{"compound": "gaseous SeMe(NHtBu)⁺", "system": "doublet, cation of: (tert-butylamido)(methyl)selenium", "method": "ωB97X-D3(BJ)", "remark": "the ion is at best metastable", "Se-C distance (center to ligand) [Å]": 1.920, "Se-N distance [Å]": 1.757, "C-Se-N angle [degrees]": 98}